Computed values

When the (0001) surface of LiOH (P-3m1) is calculated with r²SCAN+rVV10, the surface energy is 0.13 J/m2. When the (110) surface of LuAu4 (I4/m) is calculated with r²SCAN+rVV10, the surface energy is 1.55 J/m2. We ran GGA-PBE on the (011) face of NbSiS (Immm) and found that its surface energy is 1.02 J/m2. We ran r²SCAN+rVV10 on the (101) face of ThCu₂As₂ (Pnma) and found that its surface energy is 1.37 J/m2. We ran r²SCAN+rVV10 on the (105) surface of YbGa5 (I4/mmm) and found that its surface energy is 0.98 J/m2. When the (110) face of potassium hydrogen difluoride (Pa3̄) is calculated with r²SCAN+rVV10, the surface energy is 0.25 J/m2. We ran r²SCAN+rVV10 on the (101) face of D022-TiGa₃ (I4/mmm) and found that its surface energy is 1.63 J/m2. We ran r²SCAN on the (101̄1) face of ZnIn₂Ga₂O₇ (P6₃mc) (remark: may be polar) and found that its surface energy is 1.45 J/m2. We ran GGA-PBE on the (100) face of HfMo₂ (Fd3̄m) and found that its surface energy is 2.84 J/m2. When the (100) face of gallium antimonide is calculated with r²SCAN+rVV10, the surface energy is 0.87 J/m2. When the (111) face of γ-vanadium dihydride is calculated with GGA-PBE, the surface energy is 1.13 J/m2. We ran r²SCAN on the (001) face of IrPtSi₃ (Pnma) and found that its surface energy is 1.68 J/m2. When the (001) face of CaLaSi₂ (Pmmn) is calculated with r²SCAN, the surface energy is 0.57 J/m2. When the (105) surface of K2Tl2OBr2 (I4/mmm) is calculated with rev-vdW-DF2 (remark: perhaps lowered by a distortion), the surface energy is 0.18 J/m2. We ran r²SCAN+rVV10 on the (011̄3) face of Na₃TaBr₂F₆ (P3̄) and found that its surface energy is 0.27 J/m2. When the (010) face of Ba₂PdAu (Pmn2₁) is calculated with r²SCAN, the surface energy is 0.58 J/m2.